Task: estimate the PBEsol on HSE06 geometries result for a Cr dopant on a Hf site in ordered Hf0.5Zr0.5O2 (space group Pc, monoclinic) (polar orthorhombic phase, Hf and Zr in alternate (001) planes, charge -2, spin 2, about C1 symmetry, nucleus: Zr with 7 O at 2.05 to 2.24 Å, 3.39 Å from the atom with the most spin) (remark: hardly checked against measurements for such a metal; the isotropic part lacks core polarization).
Answer: b(⁹¹Zr) (axial hf coupling, A∥ = a + 2b) -0.15 MHz

Task: estimate the PBEsol on HSE06 geometries result for Mg on Zr's site next to a vacancy of O in monoclinic ZrO2 (space group P21/c) (charge +1, spin 1/2, on the O site with 3 Zr at a mean 2.09 Å, about C1 symmetry, nucleus: Zr with 7 O at 2.09 to 2.34 Å, 3.9 Å from the atom with the most spin) (remark: this charge is never the stable one; the isotropic part lacks core polarization).
Answer: b(⁹¹Zr) (axial hf coupling, A∥ = a + 2b) 0.15 MHz